Simulation summary

amorphous InGaZnO4 of low density (4.75 g/cm³), Zn atom (neighbours O at 1.96, 1.98, 2.02 and 2.02 Å; nearest metal Zn at 3.08 Å; 4.09 Å from the defect) at an O vacancy holding one H (charge 0; as H on metal; the missing O was bonded to 2 In and 1 Ga; nearest metals Ga at 1.8 Å, In at 2.0 Å, In at 3.0 Å, Zn at 3.1 Å and In at 3.8 Å) by HSE06 on r2SCAN geometries (remark: a learned potential made the glass; this form is never the stable one in HSE06) => s-like net spin within the atom's PAW radius 0.001 electrons, np↑ − np↓ within the atomic PAW sphere 0.003 electrons, net spin of d character in the atom's projector augmented-wave sphere 0.003 electrons